When a (010) slab of WSb₂S in C2/m, #12 (6.4 Å thin film) is calculated with HSE06, the electron work function is 4.18 eV.
We ran PBEsol on a (110) slab of Nb₂TiZr₂N₅ in I4mm, #107 (8.8 Å thin film) and found that its electron work function is 2.72 eV.
We ran LDA on a (110)-oriented film of CuGeP₂ (slab thickness of about 8 Å, surface indexed in the ordered cell) and found that its electron work function is 5.19 eV.
When a (110) slab of PdRhScMg in F4̄3m, #216 (6.7 Å thin film) is calculated with r2SCAN+SOC, the electron work function is 4.02 eV.
We ran PBEsol on a (110) slab of In₄AgZr₅ in P4/mmm, #123 (8.8 Å thin film) and found that its electron work function is 3.93 eV.
When a (0001)-oriented film of Co₂Se₃ (around 10 Å in thickness) is calculated with MVS (remark: doubtful: the cells may differ in a second way, such as a distortion that only some of them made, so their differences needn't come from the stated change), the electron work function is 4.82 eV.
When a (110) slab of MnN in I4/m, #87 (15.8 Å thin film) is calculated with OFR2, the electron work function is 5.20 eV.
When the (110) surface of Mg8In3 in C2/m (8.1 Å film) is calculated with PBEsol, the electron work function is 3.46 eV.
We ran PBEsol on a neutral Se-on-Co antisite defect in a sheet of PtCoSe₄ (supercell size: 36 atoms) and found that its electron work function is 5.32 eV.
When a (110)-oriented film of Pd₂NbZr₃ (~10 Å thick ({110} of the parent cubic lattice), outermost Pd replaced by Cu) is calculated with r2SCAN, the electron work function is 3.91 eV.
When a (010) slab of Ga₆CuPd₅ in Cmmm, #65 (13.0 Å thin film) is calculated with r2SCAN+D3(BJ), the electron work function is 4.77 eV.
As measured, Co (fcc, Fm-3m) has a work function of 5 eV. When the (111) surface of Co in Fm-3m (18.0 Å film) is calculated with PBEsol, the electron work function is 5.16 eV.
When a (101̄0) slab of Hf₂ScN₃ in P3̄m1, #164 (11.0 Å thin film) is calculated with r2SCAN, the electron work function is 4.17 eV.
When a (110) slab of RhW in P4/mmm, #123 (7.7 Å thin film) is calculated with r2SCAN, the electron work function is 4.66 eV.
We ran HSE06 on the (110) surface of RuCo4Al5 in P4/mmm (8.1 Å film) and found that its electron work function is 4.75 eV.
When the (100) surface of MgPt2Al in I4/mmm (8.2 Å film) is calculated with r2SCAN+rVV10, the electron work function is 4.58 eV.